Calculations on CsAgCl3 (I4/mmm) with r²SCAN+rVV10 yield a D_calc of 4.29 g/cc, an E_compound − E_competing phases of -41 meV atom⁻¹, an atomization energy per atom of 2.99 eV/atom and a total density of states (TDOS) at E_F of 0.18 per eV per atom.